First-principles data

Crystal  Symmetry  Case  Functional  Atomic volume [Å³/atom]
TiSnS4  P-3m1  at 1 GPa  PET-MAD-S 1.6+D3(BJ) (machine-learned potential)  21
ordered Sc0.4Ga0.4Al0.2N  R-3m  -  GGA-PBEsol  10